Simulation summary

CFe2NdSi (space group Cmcm) was studied in PBE, where its ρ_calc equals 7.03 g/cc, its E_compound − E_competing phases equals 0 meV atom⁻¹ and its DOS(E_F) equals 0.72 per eV per atom. Within r2SCAN, CrMg3S4 (space group Pm-3m) is found to have a ρ_calc of 3.04 g/cc, an E_compound − E_competing phases of 10 meV atom⁻¹, a cohesive energy (E_coh) of 4.03 eV per atom and a DOS(E_F) of 0.10 per eV per atom. B2CoO6Sn (space group R-3) was studied in r2SCAN+rVV10, where its ρ_calc equals 5.15 g/cc, its E_compound − E_competing phases equals -6 meV atom⁻¹ and its cohesive energy (E_coh) equals 5.97 eV per atom. Ga3O6Rh (space group R3) was studied in r2SCAN+rVV10, where its ρ_calc equals 6.89 g/cc, its E_compound − E_competing phases equals 29 meV atom⁻¹ and its cohesive energy (E_coh) equals 5.02 eV per atom.